1. mono-Cl-terminated Si(100)-(2×1) (one Cl bonded to each dimer atom), etch step (*Si)2GeCl2 + HCl(g) → (*Si)GeCl3 + *SiH (HCl breaking the Ge-Si back bond; once the site has reacted with 1 Cl2; Ge in place of the reacting Si atom), cell area 1.18 nm²: transition-state theory on HSE06-D3(BJ)//r²SCAN+rVV10 with a CCSD(T) cluster correction (remark: r2SCAN+rVV10 missed its lab check on barriers; a lower path may exist; includes the strain of a crowded layer) lg(r/s⁻¹) per free surface site at 25 °C, starting from the gas at a pressure of 1 Torr -27.3, lg(r/s⁻¹) per free surface site at 250 °C, starting from the gas at a pressure of 1 Torr -14.6, lg(r/s⁻¹) per free surface site at 600 °C, starting from the gas at a pressure of 1 Torr -7.6, log10 k_ads→TS (s⁻¹) at 25 °C, adsorbed state as reactant -21.9, log10 k_ads→TS (s⁻¹) at 250 °C, adsorbed state as reactant -7.8